ωB97M(2)//PBE0-D3(BJ) predicts that the gas-phase reaction SbF3 + NH3 → SbF2(NH2) + HF (remark: not checked against measurements) has a reaction enthalpy at 298 K of 59.4 kJ/mol.
transition-state theory on rev-vdW-DF2//r2SCAN+rVV10 (no better than guessing on published processes) gives the initial uptake of tetrakis(dimethylamido)hafnium after the inhibitor 3-hexyne (100 Pa; a full layer wherever it stays) on W(110) (bare) vs. AlN(0001) (top Al atoms: 75% NH2, 25% NH3) (at 10 Pa precursor) (remark: this method missed its lab check on sticking probabilities; first steps on ideal surfaces, not a film's selectivity; this approach missed its lab check on selectivity; uptake on W(110) is rough) a log10 of the uptake rate on W(110) over that on AlN (150 °C) of -12.3, a log10 of the uptake rate on W(110) over that on AlN (250 °C) of -10.4 and a log10 of the uptake rate on W(110) over that on AlN (350 °C) of -9.1.
transition-state theory on r2SCAN+rVV10 gives the reaction MoO2Cl2 → MoO2Cl2* (between the inhibitors) at a full inhibitor layer of ethanethiol (bound by EtSH → C2H5S* + ½ H2; 5.9 per nm²), less one molecule per cell, on clean molybdenum (110) surface (in-plane cell area 1.54 nm², pressure of the gas 10 Pa) (remark: not checked against measurements; from a constrained structure, not a true saddle; the adsorbed precursor is ionized, so this holds only at about one per cell; the top may be a constrained point on the way into the layer; with estimated vibrations) a log10 of the prefactor of the reaction from the adsorbed state in s⁻¹ (400 °C) of 12.2 and a log10 of the rate constant of the reaction from the adsorbed state in s⁻¹ (400 °C) of 11.6.
ωB97X-D3(BJ) gives gaseous SiMe2(NiPr2) (name: (diisopropylamido)dimethylsilicon) a Hirshfeld charge on the Si atom of 0.25 e, a Hirshfeld charge on each methyl ligand of -0.10 e, a Hirshfeld charge on the diisopropylamido ligand of -0.06 e, a Hirshfeld spin population on the Si atom of 0.66, a Hirshfeld spin population on each methyl ligand of 0.08 and a Hirshfeld spin population on the diisopropylamido ligand of 0.17.
r2SCAN ΔSCF on r2SCAN+rVV10 geometries predicts that a surface Al atom (bonded to 5 O, and to N of the adsorbate; 1.9 Å below the adsorbate-free surface's top heavy atom) beside intact adsorbed pyridine on a-Al2O3 with OH coverage of 7.2 nm⁻² (at a coverage of 0.90/nm²) (remark: one small patch, and a learned potential made the glass; the surface is metastable, as it has a lower form) has a core-level Al 2p3/2 binding-energy shift (relative to the substrate's own line) of 0.48 eV, an initial-state part of the Al 2p3/2 shift (relative to the substrate's own line) of 0.45 eV and a final-state (screening) part of the Al 2p3/2 shift (relative to the substrate's own line) of 0.03 eV.
RPBE ΔSCF on r2SCAN+rVV10 geometries predicts that a Xe atom (bonded to Ti of the surface) of reacted XeF2 (split into Xe (on Ti) and 2 × F (on Ti)) on bare C54-TiSi2(001) (coverage 0.64 per nm²) (remark: its lab check passed, but had no case like this; the thin slab distorts; the surface is metastable, as it has a lower form; other products may be lower) has a core-level Xe 3d5/2 binding energy (from the Fermi level, calibrated to one measured line) of 671.07 eV.
transition-state theory on ωB97M-V//r2SCAN+rVV10 gives the reaction O-H* + Hf(NMe2)4 → O-Hf(NMe2)3* + HNMe2 (Hf(NMe2)4 = tetrakis(dimethylamido)hafnium) at a full inhibitor layer of benzenethiol (bound by PhSH + OH* → C6H5S* + H2O; 4.2 per nm²) on amorphous HfO2 with 6.7×10¹⁴ OH/cm² (in-plane cell area 1.19 nm², pressure of the gas 10 Pa) (remark: not checked against measurements; a surface atom is drawn up, over an unknown barrier; from a constrained structure, not a true saddle; one patch of a glass that a learned potential made; other bonds change too; with estimated vibrations) a log10 of the net rate per site in s⁻¹, ignoring competing reactions (150 °C) of -30.4, a log10 of the net rate per site in s⁻¹, ignoring competing reactions (250 °C) of -25.6 and a log10 of the net rate per site in s⁻¹, ignoring competing reactions (350 °C) of -22.3.
r2SCAN-D4//ωB97X-D3(BJ) predicts that the gas-phase dissociative ionization e⁻ + PCl2(NHMe) → PCl(NHMe)⁺ + Cl + 2 e⁻ (remark: not checked against measurements) has a thermochemical threshold energy at 0 K of 10.41 eV.
optB88-vdW//rev-vdW-DF2 predicts that acac(ads) + NH3(ads) → Hacac(ads) + NH2(ads) on Ir(211) (Hacac: acetylacetone (enol), acac: acetylacetonate) (remark: not checked against measurements) has a reaction energy (each species adsorbed separately) of 0.01 eV.
HSE06+rVV10 on r2SCAN+rVV10 geometries predicts that lone Fe atom on a substrate-free pristine hexagonal bilayer SiO2 membrane (remark: the same calculation in r2SCAN+rVV10 missed its lab check) has a binding energy (at its deepest site, against the free atom, positive if bound) of -0.04 eV and an energy relative to the free atom (at the transition state for passing through) of 0.61 eV.
LAK on r2SCAN geometries gives a Ga atom (bonded to 4 O; 3.46 Å from the defect) at an O vacancy (charge +2; the missing O was bonded to 1 In, 2 Ga and 1 Zn; nearest metals Ga at 1.9 Å, Ga at 2.2 Å, Zn at 2.3 Å, In at 2.7 Å and Ga at 3.0 Å) in amorphous multicomponent oxide with In, Ga and Zn cations in a mole ratio of 2:3:1 (remark: such values missed their lab check; a learned potential made the glass) a quadrupole coupling C_Q of ⁷¹Ga of -11.1 MHz.
rev-vdW-DF2 predicts that Al3Ti(110)-Al surface carrying an atomic O adlayer (surface cell area 1.4 nm²) has a work function (0.7 per nm²) of 4.27 eV and a mean Bader charge per adsorbate (0.7 per nm²) of -1.65 e.
transition-state theory on rev-vdW-DF2//r2SCAN+rVV10 predicts that the reaction [C4H10O3Si]H* + MoCl5 → [C4H10O3Si]MoCl4* + HCl at a full inhibitor layer of butyltrihydroxysilane (bound by Si(nBu)(OH)3 → SiC4H11O3* + ½ H2; 5.6 per nm²) on clean TiN(100) (in-plane cell area 1.78 nm², pressure of the gas 10 Pa) (remark: not checked against measurements; from a constrained structure, not a true saddle; its electronic state is in doubt; the adsorbed precursor is ionized, so this holds only at about one per cell; the final products' energy is unknown; with estimated vibrations) has a log10 of the net rate per site in s⁻¹, ignoring competing reactions (250 °C) of -49.8, a log10 of the net rate per site in s⁻¹, ignoring competing reactions (400 °C) of -39.2 and a log10 of the net rate per site in s⁻¹, ignoring competing reactions (550 °C) of -32.4.
r2SCAN + spin-orbit coupling gives beta-MoB (Cmcm) (remark: not checked against measurements) a Fermi surface area summed over both spins of 41.8 Å⁻², a mean Fermi velocity of 6.96 ×10⁵ m/s and a density of states at the Fermi level of 0.428 states/(eV atom).
r2SCAN+rVV10 predicts that the band of the Mo-O stretch of O bonded to Mo (one mode per cell) at the reacting site after the step O-H* + MoO2Cl2 → O-MoO2Cl* + HCl on hydroxylated wurtzite ZnO(0001), with 5.6 bridging OH per nm² (1.1 nm² cell) (remark: not checked against measurements; the slab has an unscreened polarization field; the product may have lower forms) has an infrared intensity (per cell, field normal to the surface) of 120 km/mol.
ωB97M-V/SMD//B3LYP-D4 gives the cleavage of the Si–F bond by water, assisted by NH3, in the Si(SiH3)3–F cluster model of halogen-etched silicon in aqueous solution (explicit solvation by 3 further H2O, 1 mol dm⁻³ etchant, by an associative mechanism) (remark: this method missed its lab check) an electronic energy of the reactant complex relative to the separated reactants of -43.3 kJ/mol, an electronic energy of the first transition state relative to the separated reactants (Si-O forms and H transfer) of -30.9 kJ/mol, an electronic energy of the intermediate relative to the separated reactants (adduct) of -51.0 kJ/mol, an electronic energy of the second transition state relative to the separated reactants (Si-F breaks) of -38.3 kJ/mol and an electronic energy of the product complex relative to the separated reactants of -63.8 kJ/mol.